Computed values

Crystal, Symmetry, System, Method, Remark, Substitution energy E_sub [eV]
ScZr2As, Cmcm, "Si substituting for As, 1 in 6", hybrid DFT (HSE06), doubtful: it includes the strain energy of another functional's geometry, 1.09
trigonal TiMo₃Se₂Te₆, P3m1, "P on the Te site (PTe) (site 1 of 6), 1 in every 18 substituted", rVV10, -, 0.35